Q: What does r2SCAN+rVV10 give for a neutral V_{Si} center in Zr3SiO8 (P-43m, No. 215) (48-site supercell, all Δμ = 0 relative to the elemental phases) (remark: doubtful: it includes the strain energy of another functional's geometry)?
A: The energy of formation is 14.73 eV.

Q: What does SevenNet-l3i5 (machine-learned potential) give for a neutral V_{Mg} center in Pb3MgSe4 (R-3m, No. 166) (32-site supercell, all Δμ = 0 relative to the elemental phases)?
A: The energy of formation is 2.72 eV.

Task: estimate the GGA-PBEsol result for the (100) surface of Al3In2P5 (Imm2, No. 44) (slab thickness = 4.0 Å).
Answer: surface energy γ 0.70 J m⁻²

Q: What does SevenNet-l3i5 (machine-learned potential) give for Co2Ir (Immm, No. 71)?
A: The formation energy per atom is 0.03 eV per atom.